[transition-state theory on HSE06-D3(BJ)//r²SCAN+rVV10 with a ωB97M-V cluster correction] α-cristobalite SiO2(101) with a single-silanol density of 4.9 nm⁻², reaction O-SiH2(NHtBu)* + iPrOH → O-SiH2(OiPr)* + tBuNH2 (co-reactant's ligand exchange; following O-H* + SiH2(NHtBu)2 → O-SiH2(NHtBu)* + tBuNH2; the grafted Si is bonded to one O of the surface), in-plane supercell area of 1.63 nm² (remark: r2SCAN+rVV10 missed its lab check on barriers; a higher saddle may lie on the way): lg(k/s⁻¹) for passage over the barrier from the adsorbed state at 100 °C = 1.3, lg(k/s⁻¹) for passage over the barrier from the adsorbed state at 200 °C = 3.5, lg(k/s⁻¹) for passage over the barrier from the adsorbed state at 300 °C = 5.0, lg(k/s⁻¹) for passage over the barrier from the adsorbed state at 400 °C = 6.0
[transition-state theory on r²SCAN+rVV10] β-Si3N4(0001) with 6.0 NH2 and 6.0 NH per nm², etch step (*N)2(*NH)SiF + HCl(g) + NH3(g) → (*N)2SiClF···*NH2 + NH3(g) (HCl adding across the Si-N back bond (to *NH), with NH3 as the proton's relay), 1.50 nm² cell (remark: this method missed its lab check on barriers; a higher saddle may lie on the way; a proton is already shared or passed in the adsorbed state; the saddle covers only a later part of the step): log10 of the rate constant in s⁻¹ for passage from the adsorbed state through the TS at 25 °C = -35.1, log10 of the rate constant in s⁻¹ for passage from the adsorbed state through the TS at 250 °C = -14.6, log10 of the rate constant in s⁻¹ for passage from the adsorbed state through the TS at 600 °C = -3.7
[transition-state theory on HSE06-D3(BJ)//r²SCAN+rVV10] otherwise clean GaAs(110) at ε∥ = −1.5%, reaction CH3* + H* → CH4(g) (recombinative desorption) at two bonded surface atoms (Ga-CH3 and As-H), A = 1.31 nm² per surface cell (remark: r2SCAN+rVV10 missed its lab check on barriers; a higher saddle may lie on the way): log10 of k in 1/s for the activated step at a temperature of 400 °C = 1.4, log10 of k in 1/s for the activated step at a temperature of 550 °C = 3.5, log10 of k in 1/s for the activated step at a temperature of 700 °C = 5.0
[transition-state theory on RPBE//r²SCAN+rVV10] otherwise clean (10-10)-oriented GaN surface, reaction B(C2H5)3(g) + NH2* → NH(B(C2H5)2)* + C2H6(g) (exchange with a surface group; the two bonds swap partners) at a surface Ga atom, neighbouring N atom carrying H, lateral cell area 1.32 nm² (remark: not checked against measurements): log10 k (s⁻¹) for barrier crossing starting from an intermediate, 700 °C = 7.5, log10 k (s⁻¹) for barrier crossing starting from an intermediate, 900 °C = 8.5, log10 k (s⁻¹) for barrier crossing starting from an intermediate, 1100 °C = 9.2
[transition-state theory on rev-vdW-DF2//r²SCAN+rVV10] otherwise clean AlAs(110), reaction Al(CH3)2* → AlCH3* + CH3* (decomposition of an adsorbed fragment; the group's CH3 moves to a surface Al atom that is bonded to its site, and its Al atom bonds to a surface As atom that is two bonds from its site) at two bonded surface atoms (Al-CH3 and As-Al(CH3)2), 1.36 nm² cell (remark: r2SCAN+rVV10 missed its lab check on barriers; the surface rearranged as it relaxed; this method's largest rise lies between other states): log10 of the rate constant in s⁻¹ from the start of the path at 400 °C = 11.1, log10 of the rate constant in s⁻¹ from the start of the path at 550 °C = 11.5, log10 of the rate constant in s⁻¹ from the start of the path at 700 °C = 11.8
[transition-state theory on r²SCAN+rVV10] AlN(10-10), with one NH2 on each top Al and one H on each top N, reaction N-AlMe2* + H → N-AlMe(CH2)* + H2 (hydrogen abstraction by a radical; following N-H* + AlMe3 → N-AlMe2* + CH4; the grafted Al is bonded to one N and one NH2 of the surface), 0.93 nm² cell (remark: not checked against measurements): lg(k/s⁻¹) for passage over the barrier from the adsorbed state at 100 °C = 10.5, lg(k/s⁻¹) for passage over the barrier from the adsorbed state at 200 °C = 11.1
[transition-state theory on r²SCAN+rVV10] unpassivated Al(111) surface, reaction Cl* + H* → HCl (ligand's removal by adsorbed hydrogen; following HCl → Cl* + H*), A = 1.10 nm² per surface cell (remark: not checked against measurements): log10 of k in 1/s for the activated step at a temperature of 100 °C = -2.8, log10 of k in 1/s for the activated step at a temperature of 200 °C = 0.6, log10 of k in 1/s for the activated step at a temperature of 300 °C = 2.8, log10 of k in 1/s for the activated step at a temperature of 400 °C = 4.4
[transition-state theory on rev-vdW-DF2//r²SCAN+rVV10] aminated monoclinic HfO2(001), with 3.8 bridging NH2 and 3.8 bridging OH per nm², reaction N-H* + ZnEt2 → N-ZnEt* + C2H6 (first ligand exchange), 1.06 nm² cell (remark: r2SCAN+rVV10 missed its lab check on barriers): lg(k/s⁻¹) for passage over the barrier from the adsorbed state at 300 °C = 2.5, lg(k/s⁻¹) for passage over the barrier from the adsorbed state at 400 °C = 4.2
[transition-state theory on rev-vdW-DF2//r²SCAN+rVV10] Si0.5Ge0.5(100) surface with OH on the Si atom and H on the Ge atom of every dimer, on alternating sides of the dimer row, etch step (*Ge)2(*GeH)Si(OH) + H2O(g) + H2O(g) → (*Ge)(*GeH)Si(OH)2 + *GeH + H2O(g) (H2O breaking the Si-Ge back bond, with a second H2O as the proton's relay), Si site with initial bond lengths Si-O 1.66 Å and Si-Ge 2.39, 2.39, 2.46 Å, breaking the 2.39 Å bond, 1.22 nm² cell (remark: r2SCAN+rVV10 missed its lab check on barriers; one random arrangement of the alloy): log10 of the rate constant in s⁻¹ for passage from the adsorbed state through the TS at 25 °C = -11.7, log10 of the rate constant in s⁻¹ for passage from the adsorbed state through the TS at 250 °C = -1.9, log10 of the rate constant in s⁻¹ for passage from the adsorbed state through the TS at 600 °C = 3.4
[transition-state theory on HSE06-D3(BJ)//r²SCAN+rVV10 with a CCSD(T) cluster correction] I-Si(100) surface (2×1, 1 I on each dimer atom), etch step (*Si)2(*SiI)SiI + H2O(g) + H2O(g) → (*Si)2(*SiI)Si(OH) + HI(g) + H2O(g) (H2O replacing I, with a second H2O as the proton's relay), simulation cell of 1.18 nm² (remark: r2SCAN+rVV10 missed its lab check on barriers; a higher saddle may lie on the way; includes the strain of a crowded layer): log10 of the rate constant in s⁻¹ for passage from the adsorbed state through the TS at 25 °C = -13.1, log10 of the rate constant in s⁻¹ for passage from the adsorbed state through the TS at 250 °C = -4.2, log10 of the rate constant in s⁻¹ for passage from the adsorbed state through the TS at 600 °C = 0.5
[transition-state theory on HSE06-D3(BJ)//r²SCAN+rVV10] clean (110)-oriented AlSb surface, reaction PH2C(CH3)3(g) → PHC(CH3)3* + H* (dissociative adsorption; PHC(CH3)3 goes to the Al atom and H to the Sb atom) at two bonded surface atoms (bare Al and bare Sb), A = 1.61 nm² per surface cell (remark: r2SCAN+rVV10 missed its lab check on barriers): common logarithm of the rate constant in s⁻¹ for the adsorbed reactant to cross the barrier at 400 °C = 1.6, common logarithm of the rate constant in s⁻¹ for the adsorbed reactant to cross the barrier at 550 °C = 3.7, common logarithm of the rate constant in s⁻¹ for the adsorbed reactant to cross the barrier at 700 °C = 5.2
[transition-state theory on HSE06-D3(BJ)//r²SCAN+rVV10] α-Al2O3(0001) hydroxylated to 15.3 bridging OH/nm², reaction O-Ti(OiPr)3* + H2O → O-Ti(OH)(OiPr)2* + iPrOH (co-reactant's ligand exchange; following O-H* + Ti(OiPr)4 → O-Ti(OiPr)3* + iPrOH; the grafted Ti is bonded to one O and two OH of the surface), in-plane supercell area of 1.37 nm² (remark: r2SCAN+rVV10 missed its lab check on barriers): lg(k/s⁻¹) for passage over the barrier from the adsorbed state at 300 °C = 2.3, lg(k/s⁻¹) for passage over the barrier from the adsorbed state at 400 °C = 3.8
[transition-state theory on RPBE//r²SCAN+rVV10] otherwise clean GaAs(110), reaction CH3* + H* → CH4(g) (recombinative desorption) at two bonded surface atoms (Ga-CH3 and Sb-H), 1.35 nm² cell (remark: r2SCAN+rVV10 missed its lab check on barriers): log10 of k in 1/s for the activated step at a temperature of 400 °C = 4.4, log10 of k in 1/s for the activated step at a temperature of 550 °C = 6.0, log10 of k in 1/s for the activated step at a temperature of 700 °C = 7.0
[transition-state theory on rev-vdW-DF2//r²SCAN+rVV10] hydroxylated (010) surface of β-Ga2O3 with terminal and bridging OH densities of 5.8 and 5.8 nm⁻², respectively, reaction OH* + MeOH → OMe* + H2O (surface group's replacement), A = 1.37 nm² per surface cell (remark: not checked against measurements; the barrier may be largely the molecule's release from another site; the products lie above the transition state): common logarithm of the rate constant in s⁻¹ for the adsorbed reactant to cross the barrier at 300 °C = 8.1, common logarithm of the rate constant in s⁻¹ for the adsorbed reactant to cross the barrier at 400 °C = 8.8
[transition-state theory on rev-vdW-DF2//r²SCAN+rVV10] otherwise bare Ge(001)-(2×1), reaction SiCl2* → SiCl* + Cl* (decomposition of an adsorbed fragment; the group's Cl moves to a surface Ge atom that is two bonds from its site) bridging the two atoms of one dimer (Ge and Ge), A = 2.56 nm² per surface cell (remark: r2SCAN+rVV10 missed its lab check on barriers): log10 of k in 1/s for the activated step at a temperature of 300 °C = 6.8, log10 of k in 1/s for the activated step at a temperature of 400 °C = 7.7, log10 of k in 1/s for the activated step at a temperature of 500 °C = 8.3
[transition-state theory on r²SCAN+rVV10] OH-functionalized amorphous InGaZnO4 (6.9 groups/nm²), reaction O-SiMe2(NMe2)* + H2O → O-SiMe2(OH)* + HNMe2 (co-reactant's ligand exchange; following O-H* + SiMe2(NMe2)2 → O-SiMe2(NMe2)* + HNMe2; the grafted Si is bonded to one O of the surface), in-plane supercell area of 1.16 nm² (remark: this method missed its lab check on barriers; a higher saddle may lie on the way; one patch of a glass that a learned potential made): log₁₀ of the barrier-crossing rate constant (s⁻¹) from an intermediate at 300 °C = 4.3, log₁₀ of the barrier-crossing rate constant (s⁻¹) from an intermediate at 400 °C = 5.5